DFT results

With r2SCAN+SOC, we obtain for Sb substituting for Ge (site 1 of 5) in VMo3Ge5Si3 (Pm) (1 in 10) a N(E) within ~0.4 eV of E$_{F}$ of 0.199 states/eV per atom.

With rVV10, we obtain for Zr substituting for Nb in 1T-NbSe2 (P-3m1) (25% Zr) a N(E) within ~0.4 eV of E$_{F}$ of 0.579 states/eV per atom.

With SCAN, we obtain for a sodium-on-indium substitution (Na$_{\mathrm{In}}$) in PtIn$_{2}$ (Fm$\bar{3}$m) (1 in 16) a N(E) within ~0.4 eV of E$_{F}$ of 0.376 states/eV per atom.

With r2SCAN+rVV10, we obtain for a tin-on-gallium substitution (Sn$_{\mathrm{Ga}}$) in In$_{2}$GaTe$_{3}$ (P$\bar{3}$m1) (1 in 4) a N(E) within ~0.4 eV of E$_{F}$ of 0.429 states/eV per atom.

Calculations on a neutral Ca interstitial in Ca3TlN (Pm-3m) (40-atom cell) with PBEsol yield a N(E) within ~0.4 eV of E$_{F}$ of 0.653 states/eV per atom.

With PBEsol, we obtain for a phosphorus-on-sulfur substitution (P$_{\mathrm{S}}$) (next to 2 Cu and 2 Fe) in CuFe$_{2}$S$_{3}$ (Pnma) (1 in 12) (remark: doubtful: the run may have ended in a false, metastable or unconverged electronic or spin state) a N(E) within ~0.4 eV of E$_{F}$ of 0.701 states/eV per atom.

Calculations on a neutral Ca-on-Pd antisite (site 3 of 4) in Ca2Pd7GaP3 (I-4m2) (26-atom cell) with r²SCAN yield a N(E) within ~0.4 eV of E$_{F}$ of 0.378 states/eV per atom.

With PBEsol, we obtain for a gold-on-rhodium substitution (Au$_{\mathrm{Rh}}$) (5-fold site) in La$_{2}$Rh$_{3}$ZnSi$_{4}$ (P$\bar{4}$m2) (1 in 12) a N(E) within ~0.4 eV of E$_{F}$ of 0.572 states/eV per atom.

Calculations on a neutral In vacancy (next to 3 Ag, 5 Au and 4 In) in Au5Ag4In3 (Cm) (36-atom cell) with r²SCAN yield a N(E) within ~0.4 eV of E$_{F}$ of 0.268 states/eV per atom.

With HSE06, we obtain for an aluminum-on-zinc substitution (Al$_{\mathrm{Zn}}$) in Pd$_{7}$Au$_{3}$Zn$_{2}$ (Fmmm) (1 in 6) a N(E) within ~0.4 eV of E$_{F}$ of 0.349 states/eV per atom.

Calculations on a copper-on-manganese substitution (Cu$_{\mathrm{Mn}}$) in CrMnFeGa (F$\bar{4}$3m) (1 in 8) with r²SCAN yield a N(E) within ~0.4 eV of E$_{F}$ of 0.754 states/eV per atom.

Calculations on a tungsten-on-tantalum substitution (W$_{\mathrm{Ta}}$) (8-fold site) in Ta$_{4}$Al$_{3}$ (P6/mmm) (1 in 16) with HSEsol yield a N(E) within ~0.4 eV of E$_{F}$ of 0.593 states/eV per atom.

Calculations on ordered ZrW$_{0.5}$Mo$_{1.5}$ (R$\bar{3}$m) with r²SCAN yield a N(E) within ~0.4 eV of E$_{F}$ of 0.543 states/eV per atom.

With r²SCAN, we obtain for neutral scandium on the cobalt site (Sc$_{\mathrm{Co}}$) in ScCo$_{4}$Al$_{8}$ (I4/mmm) (26-atom cell) a N(E) within ~0.4 eV of E$_{F}$ of 0.512 states/eV per atom.

With LAK, we obtain for Ti2SiMoC4 (P3m1) a N(E) within ~0.4 eV of E$_{F}$ of 0.270 states/eV per atom.

Calculations on a neutral platinum-site vacancy (V$_{\mathrm{Pt}}$) (12-fold site) in Pt$_{5}$InBi (P4/mmm) (28-atom cell) with r2SCAN+SOC yield a N(E) within ~0.4 eV of E$_{F}$ of 0.412 states/eV per atom.

With PBEsol, we obtain for Ga substituting for Zn (6-fold site) in TaZn2 (P63/mmc) (12.5% Ga) a N(E) within ~0.4 eV of E$_{F}$ of 0.409 states/eV per atom.

With LDA, we obtain for a platinum-on-nickel substitution (Pt$_{\mathrm{Ni}}$) in Ni$_{2}$PTe$_{2}$ (P6$_{3}$/mmc) (1 in 12) a N(E) within ~0.4 eV of E$_{F}$ of 0.566 states/eV per atom.

Calculations on Ni substituting for Al in C11b Cr2Al (I4/mmm) (20% Ni) with GAM yield a N(E) within ~0.4 eV of E$_{F}$ of 0.978 states/eV per atom.

Calculations on Ga substituting for Cu (site 3 of 3) in AgCu3Zn4 (P4/mmm) (1 in 12) with HSE06 yield a N(E) within ~0.4 eV of E$_{F}$ of 0.214 states/eV per atom.

Calculations on a barium-on-lanthanum substitution (Ba$_{\mathrm{La}}$) in Ca$_{2}$LaAl$_{9}$ (R$\bar{3}$m) (1 in 4) with r2SCAN+SOC yield a N(E) within ~0.4 eV of E$_{F}$ of 0.418 states/eV per atom.

With HSEsol, we obtain for a neutral bismuth-site vacancy (V$_{\mathrm{Bi}}$) in Mg$_{2}$BiO$_{4}$ (I4$_{1}$/amd) (28-atom cell) (remark: doubtful: the run may have ended in a false, metastable or unconverged electronic or spin state) a N(E) within ~0.4 eV of E$_{F}$ of 0.263 states/eV per atom.

With HSE06, we obtain for PdTeI (P4$_{2}$/mmc) a N(E) within ~0.4 eV of E$_{F}$ of 0.265 states/eV per atom.

Calculations on a gold-on-niobium substitution (Au$_{\mathrm{Nb}}$) (site 2 of 2) in monoclinic NbTe$_{2}$ (C2/m) (1 in 9) with vdW-DF2 yield a N(E) within ~0.4 eV of E$_{F}$ of 0.543 states/eV per atom.